DFT results

Task: estimate the r2SCAN+D3(BJ) result for monoclinic seleninyl fluoride (SeOF<sub>2</sub>) (P2<sub>1</sub>/m) (external pressure of 1 GPa) (remark: without LO-TO splitting).
Answer: highest phonon wavenumber at q = 0 (without LO–TO splitting) 1030 cm^-1